| crystal | space group | system | method | remark | result |
|---|---|---|---|---|---|
| Pd$_6$Sb$_3$Y$_2$ | P$\bar{6}$2m, No. 189 | (10$\bar{1}$0) surface plane, slab thickness = 13.1 Å | r²SCAN | - | mean distance to the closest neighbouring atom 2.630 Å; slab thickness between the outermost nuclei 12.37 Å; shortest nearest-neighbor distance 2.526 Å |
| BeLa3LuS7 | P63 | Br substituting for S (site 1 of 3), 1 in 14 | HSE06 | doubtful | theoretical width of the largest electronic gap close to E$_F$ 2.369 eV; net spin magnetic moment per cell 0.000 μ_B; max. atomic spin moment m$_s$ 0.000 μ_B |
| Ti3Zn2Ga | Cmmm | (100) surface, 4.0 Å film | PBEsol | - | density of electronic states g(E) within roughly 0.2 eV on either side of the Fermi level 2.119 states/eV per atom |
| A15 SbV$_3$ | - | substitutional Ge on the Sb site, substitution level 1/8 | HSE06 | - | substitution energy -0.38 eV |
| Ac4CuAg3O4SeS3 | Cm | - | MACE-MPA-0 (machine-learned potential) | - | speed of sound (shear waves, polycrystal) 1.942 km s⁻¹; Debye characteristic temperature from elastic data 236.8 K |
| CoITe | C2/m, No. 12 | 2D sheet, N = 3 layers | rVV10 | - | cleavage energy E$_{cl}$ 0.40 J/m² |
| Ni$_2$B (dinickel boride) | I4/mcm, No. 140 | substitutional Ga on the B site, substitution level 1/8 | r²SCAN-L | doubtful: it includes the strain energy of another functional's geometry | substitution energy 1.27 eV |
| O$_6$Ta$_2$Ti | C2/m, No. 12 | substitutional N on the O site (site 4 of 5), doped with 4.17% nitrogen | r²SCAN | - | density of electronic states g(E) within roughly 0.4 eV on either side of the Fermi level 0.324 states/eV per atom; electron spin polarization in an energy window around E$_F$ 41.91 %; net spin magnetic moment per cell 6.842 μ_B; max. atomic spin moment m$_s$ 0.898 μ_B |